formula; symmetry; theory; calculated band gap [eV]
YB; R3̄m; r2SCAN+D4; 0.00